Simulation summary

1. ordered In₀.₅Ga₀.₅Te [No. 140]: HSE06+D3 calculated band gap 0.0 eV
2. ScBeON [No. 156]: DD-r²SCANH calculated band gap 4.4 eV
3. BeAl2Te4 [I-4]: G0W0 with spin-orbit coupling calculated band gap 2.7 eV
4. SmVO4 [I41/amd]: HSE06 (remark: 4f levels left out) calculated band gap 4.5 eV
5. Li₂Na₃IO₆ [No. 12]: r²SCAN calculated band gap 3.0 eV
6. In₅Te₆Cl₃ [No. 6]: r²SCAN+rVV10 calculated band gap 1.0 eV
7. LuHI2 [R3m]: HSE06 calculated band gap 3.7 eV
8. Ca₂K₂NF₃ [No. 166]: HSE06 calculated band gap 2.5 eV
9. caesium hexafluorogermanate [No. 225]: HSE06 calculated band gap 8.7 eV
10. K₂NbO₄H [No. 8]: DD-r²SCANH with spin-orbit coupling calculated band gap 4.4 eV
11. Ga3Si2HSe3 [P-3m1]: DD-r²SCANH with spin-orbit coupling calculated band gap 2.3 eV
12. hexagonal BiRb₃ [No. 194]: HSE06 calculated band gap 0.3 eV
13. Na₂BeC₂N₄ [No. 224]: PBEsol calculated band gap 1.9 eV
14. NaBiF4 [P4/mmm]: r²SCAN calculated band gap 4.2 eV
15. thallous arsenate [No. 44]: DD-r²SCANH with spin-orbit coupling calculated band gap 3.6 eV
16. TiHgO₂ [No. 59]: r²SCAN+rVV10 calculated band gap 0.1 eV